Calculated properties

Compound	Method	Remark	Result
substitutional Ru at a site 2.2 Å below the W(110) surface	r²SCAN+rVV10 on rescaled rev-vdW-DF2 geometries	the same calculation in rev-vdW-DF2 missed its lab check on pure metals	formation energy of substitutional Ru on the W site (referenced to the elemental solids) 0.87 eV; energy of segregation from the corresponding site 4.4 Å deep to this site (negative if favorable) 0.02 eV
Ru substituting for one Ta atom at a depth of 1.2 Å in Si-terminated TaSi2(10-12)	RPBE on rescaled rev-vdW-DF2 geometries	the same calculation in rev-vdW-DF2 missed its lab check on pure metals	formation energy of substitutional Ru on the Ta site (referenced to the elemental solids) 0.02 eV; energy of segregation from the corresponding site 4.2 Å deep to this site (negative if favorable) -0.62 eV